First-principles data

Ca₃In₂ in P4₂/mnm, no. 136 by r²SCAN => mean Bader basin volume (Ca) 19.0 Å³, mean Bader basin volume (In) 49.6 Å³
Y4Si2C in C2/m by r²SCAN => bulk modulus 80 GPa
Mg₆Cu₁₆Si₇ in Fm3̄m, no. 225 by r²SCAN => states at the Fermi level per eV per atom of its element (Cu 3d) 0.062, states at the Fermi level per eV per atom of its element (Si 3p) 0.25
CsCePdTe₃ in Cmcm, no. 63 by r²SCAN+rVV10 => states at Fermi level with spin-orbit coupling 0.60 per eV per atom
Li₂PbTeO₆ in Pnn2, no. 34 by r²SCAN => electron mass (along c) 0.40 m_e, electron mass (along b) 0.43 m_e, electron mass (along a) 0.60 m_e
LaPdSi₃ in I4mm, no. 107 by r²SCAN => volume 18.4 Å³ per atom
BaZrV₂O₈ in C2/m, no. 12 by r²SCAN => volume 16.5 Å³ per atom
K₂Gd₂Sb₂Se₉ in C2/m, no. 12 by r²SCAN+rVV10 => mean Bader charge (K) 0.81 e, mean Bader charge (Gd) 1.84 e, mean Bader charge (Sb) 1.00 e, mean Bader charge (Se) -0.81 e
KGe₅Br₁₁ in C2/m, no. 12 by r²SCAN+rVV10 => mean Bader basin volume (K) 24.3 Å³, mean Bader basin volume (Ge) 18.9 Å³, mean Bader basin volume (Br) 36.6 Å³
La₁₂Ni₆Sb in Im3̄, no. 204 by r²SCAN => mean Bader basin volume (La) 28.8 Å³, mean Bader basin volume (Ni) 23.1 Å³, mean Bader basin volume (Sb) 47.6 Å³
HoCu2Si2 in I4/mmm by r²SCAN => interband ε2 (3 eV) 15, interband ε2 (5 eV) 9.9
LiAg4F7 in P1 by r²SCAN => volume 13.2 Å³ per atom
Mg₁₄GaAl in P6̄m2, no. 187 by r²SCAN (remark: metallic, and in good metals electrons carry most of the heat) => bulk over shear modulus 1.98, longitudinal sound speed 5.83 km/s, transverse sound speed 3.20 km/s, mean sound speed 3.57 km/s, Debye temperature 382 K, minimum lattice thermal conductivity 0.88 W/(m K)
Li₄OsH₆ in R3̄c, no. 167 by HSE06 => calculated least direct gap 4.01 eV, calculated band gap with spin-orbit coupling 3.70 eV, calculated least direct gap with spin-orbit coupling 3.70 eV
Lu4Zr3O12 in P1 by HSE06 => calculated least direct gap 6.07 eV, calculated band gap with spin-orbit coupling 5.94 eV, calculated least direct gap with spin-orbit coupling 6.05 eV
Nb2CoIr5 in Amm2 by r²SCAN => resistivity times mean free path along worst axis 26.6 ×10⁻¹⁶ Ω m²